Computed values

bare W(110) versus amorphous Si3N4 with 4.3 NH2 and 4.3 NH per nm², initial uptake of dichlorobis(cyclopentadienyl)hafnium after the inhibitor bis(dimethylamino)dimethylsilane (100 Pa; a full layer wherever it stays), precursor at 10 Pa | transition-state theory on optB88-vdW//r²SCAN+rVV10 (no better than guessing on published processes) (remark: r2SCAN+rVV10 missed its lab check on sticking probabilities; first steps on ideal surfaces, not a film's selectivity; one patch of a glass that a learned potential made; the reference surface relaxed to a lower form; the slab has a lower form; this approach missed its lab check on selectivity; uptake on W(110) may be too high) | log10 of the ratio of the uptake rate on W(110) to that on Si3N4 at 150 °C: -10.3 | log10 of the ratio of the uptake rate on W(110) to that on Si3N4 at 250 °C: -8.7 | log10 of the ratio of the uptake rate on W(110) to that on Si3N4 at 350 °C: -7.4